| compound | space group | system | functional | remark | result |
|---|---|---|---|---|---|
| Ga6Al2TeSe7 | P3m1 | under 2 GPa | PBE+D3(BJ) | - | calculated band gap 0.32 eV |
| FeRhPtAl | Pmmm | under 1.5 GPa | DFT (PBEsol) | - | N(E) within ~0.2 eV of EF 0.821 states/eV per atom; avg. Fermi velocity vF 2.849 10⁵ m/s; spin polarisation of the electronic states near the Fermi level -68.86 %; maximum atom-resolved spin moment 2.979 Bohr magnetons |
| WMoS2Se2 | P-3m1 | -0.5% [1-100] uniaxial strain | PBE+D3(BJ) | doubtful | electron effective mass m* 0.63 mₑ |
| PtTe2 | - | sheet | HSE06@PBE | - | electron affinity 3.90 eV |